Simulation summary

B₂BaO₆Th [R-3c]
functional: DFT (r2SCAN)
ρ: 5.38 g cm⁻³
energy relative to competing phases: 42 meV per atom
cohesive energy (E_coh): 6.98 eV/atom

CaF₈Hg₆ [R-3m]
functional: r²SCAN+rVV10
ρ: 8.30 g cm⁻³
energy relative to competing phases: 71 meV per atom
cohesive energy (E_coh): 2.81 eV/atom

Cs₂Cu₃O₄ [R-3m]
functional: DFT (r2SCAN)
ρ: 5.25 g cm⁻³
energy relative to competing phases: 43 meV per atom
cohesive energy (E_coh): 3.70 eV/atom

PrNiGe2 [Cmcm]
functional: DFT (PBE)
ρ: 7.46 g cm⁻³
energy relative to competing phases: -33 meV per atom
Fermi-level density of states: 0.48 per eV per atom

AuITe₂ [Pmma]
functional: r²SCAN+rVV10
ρ: 7.76 g cm⁻³
energy relative to competing phases: -21 meV per atom
cohesive energy (E_coh): 2.69 eV/atom
Fermi-level density of states: 0.08 per eV per atom

9R-BaMnO₃
functional: DFT (r2SCAN)
ρ: 6.19 g cm⁻³
energy relative to competing phases: -29 meV per atom
cohesive energy (E_coh): 5.38 eV/atom
lab value: BaMnO3 (β, hexagonal, P63/mmc): density 6.07 g/cm³ (pycnometry)

Fe₂Mn₂O₅ [C2/m]
functional: DFT (r2SCAN)
ρ: 5.10 g cm⁻³
energy relative to competing phases: 37 meV per atom
cohesive energy (E_coh): 5.12 eV/atom
Fermi-level density of states: 0.05 per eV per atom

AcFe₂KO₆ [Fm-3m]
functional: r²SCAN+U
ρ: 6.72 g cm⁻³
Fermi-level density of states: 0.151 per eV per atom